B1WC gives Sr6Si2SO (space group C2/m, no. 12) a V/N of 28.7 Å^3/atom.
HSE06+D3 predicts that As-site P (P(As)) in AsOF (space group P21/c, no. 14) (site fraction 1/8) has a unit-cell edge length a of 5.134 angstrom, a b lattice parameter of 4.575 angstrom, a length of lattice vector c of 9.342 angstrom, a mean distance between the dopant and its 3 nearest neighbours of 1.614 angstrom and a relative change in volume per atom of -0.398 %.
LDA gives 211 MAX phase Ti2AlC a DOS within ~0.4 eV of E_F of 0.414 states/eV per atom.
HSE06 predicts that a (10-10) slab of YCu3Ga2 (space group P63/mmc, no. 194) (3.5 Å slab) has a calculated E_g of 0.00 eV.
r2SCAN gives SnGe2Si2 (space group P1) a mean nearest-neighbour (NN) distance of tin for a coordination number of 4 of 2.585 angstrom.
PBEsol+SOC predicts that Mn2V2Cr3Ru (space group Pmmm) (remark: doubtful) has a calculated E_g of 0.00 eV.
PBEsol gives the (010) surface of Rb4Au2O (space group C2/m) (8.7 Å film) a surface energy γ of 0.20 J m-2.
LDA+U gives F-site O (O(F)) (3-fold site) in LiCaUF8 (space group I-4, no. 82) (O doping level: 6.25%) a M_tot per cell of 1 μ_B and a largest atomic spin magnetic moment of 1.031 μ_B.